Calculated properties

According to RPBE//rev-vdW-DF2, atomic Cl adsorbed on Co/Si-terminated CoSi(100) precovered with 4.3 PF₃ per nm² (1.17 nm² cell) (remark: the same calculation in rev-vdW-DF2 missed its lab check on clean surfaces) has an energy of adsorption (negative = exothermic) of -2.79 eV and a weakening of adsorption relative to the clean surface (positive if weaker) of 0.22 eV.
At the r2SCAN meta-GGA level, an O atom (bonded to 2 In and 2 Zn; 3.38 Å from the defect) at an O vacancy holding two H (charge 0; as two H on metals; the missing O was bonded to 3 In and 1 Zn; nearest metals In at 2.0 Å, Zn at 2.1 Å, In at 2.2 Å, In at 2.3 Å and Zn at 3.6 Å) in a-InGaZnO (In:Ga:Zn = 2:1:2) (remark: not checked against measurements; a learned potential made the glass; with the core hole its sign may differ) shows an initial-state O 1s binding energy relative to the average for oxygen in the defect-free film of 0.06 eV and an initial-state O 1s core-level binding energy shift relative to the same atom in the defect-free structure of -0.17 eV.
According to DD-PBE0 on HSE06 geometries, Au at a substitutional site next to an interstitial Li atom in Si (charge 0, spin 1, about C3v symmetry, nucleus: Si with 4 Si at 2.36 Å, 5.95 Å from the atom with the most spin, mean of 6 alike) (remark: the ground state is unsure) has a Voronoi spin population of the atom of 0.033 electrons.
At the r2SCAN on HSE06 geometries level, Ge on Y's site next to a vacancy of Y in cubic Y2O3 in Ia-3 (charge -1, spin 1/2, on the Y site with 6 O at a mean 2.28 Å and the Y site with 6 O at a mean 2.28 Å, about C1 symmetry, nucleus: O with 2 Y at 2.21 to 2.22 Å, with the most spin) (remark: this charge is never the stable one) shows a nuclear quadrupole coupling constant of ¹⁷O of -15.3 MHz and a Voronoi spin population of the atom of 0.851 electrons.
At the r2SCAN with semicore states level, an O atom (bonded to 2 In and 1 Zn at 1.89 to 2.09 Å) in amorphous oxide of In and Zn in the atomic ratio 5:1 (defect-free, quenched sample 5) (remark: such values missed their lab check; a learned potential made the glass) shows a C_Q(¹⁷O) of 5.35 MHz.
At the r2SCAN+rVV10 level, Cl adsorbed on clean In₀.₅Ga₀.₅As(110), coverage 2.7 nm⁻² (1.46 nm² cell) (remark: a rebuilt layer, which a real surface needn't reach; the alloy is an ordered stand-in; this method missed its lab check on level shifts) shows a vacuum potential energy step change from the unmodified surface, relative to the deep-slab potential of 0.95 eV.
According to r2SCAN+rVV10//rev-vdW-DF2, the reaction IrF6* → IrF5* + F* on Si-terminated IrSi(011) (axes b < a < c) precovered with 3.8 N(CH3)2 per nm² (1.57 nm² cell) (remark: the same calculation in rev-vdW-DF2 missed its lab check on clean surfaces' barriers; the layer rearranges into a higher form than its reference, and a lower one may exist; the clean surface's value is doubtful) has a ΔE_TS relative to the clean surface (gas-phase reference for both) of -0.15 eV.
At the DFT (PBEsol) level, cleavage through a sheet of Sn on Fe sites in the (100) plane of Fe in Im-3m (3.22 Sn per nm² or 1 per 4 primitive cells of the plane, neutral cell, cut between atomic planes 1.39 Å apart) shows an unrelaxed separation energy at an opening displacement of 2.2 Å of 4.513 J/m² and a rigid separation energy in the large-separation limit of 5.140 J/m².
According to binary-encounter-Bethe (BEB) theory on G0W0 levels//ωB97X-D3(BJ), gaseous Hf(NMe2)(OH) (name: (dimethylamido)(hydroxo)hafnium) (remark: not checked against measurements) has a Maxwellian electron-impact ionization rate coefficient at T_e = 2 eV of 2.5e-15 m³/s, a Maxwellian electron-impact ionization rate coefficient at T_e = 3 eV of 1.1e-14 m³/s, a Maxwellian electron-impact ionization rate coefficient at T_e = 5 eV of 4.1e-14 m³/s and a Maxwellian electron-impact ionization rate coefficient at T_e = 10 eV of 1.5e-13 m³/s.
According to RPBE at r2SCAN's lattice, Ti substituting for Si next to an interstitial O atom in 4H-SiC (4H polytype, charge +1, Cs symmetry) has an O–C bond length at the defect of 1.379 Å.
At the r2SCAN meta-GGA level, Mg substituting for Hf next to Ta substituting for Hf in ordered Hf₀.₅Zr₀.₅O₂ in Pc (an ordered alloy, in its lowest form at each charge) (remark: not checked against measurements) shows a relaxation volume for q = -1, E_F at the VBM of -1.7 Å3, an Ω_rel for q = -1 with E_F at the conduction-band minimum of -3.8 Å3, a change in formation energy per unit tensile biaxial strain in the (001) plane for charge state -1 with the Fermi level at the valence band maximum of 50 meV/% and a ∂E_form/∂ε for [100] uniaxial loading with free lateral relaxation, tensile strain positive, charge -1, Fermi energy at the VBM of 27 meV/%.
According to HSE06 hybrid DFT, polar Pca2₁ ZrO₂ containing Ho on 6.25% of cation sites together with compensating O-site vacancies on 1.56% of O sites (stress-free, one quasi-random Zr30Ho2O63 cell, single domain, axis 1 the long one and 3 along the polarization as counted from fluorite) (remark: not checked against measurements) has a C11 of 334 GPa, a C22 of 387 GPa, a C33 of 386 GPa, a C23 of 128 GPa, a C13 of 101 GPa and a C12 of 132 GPa.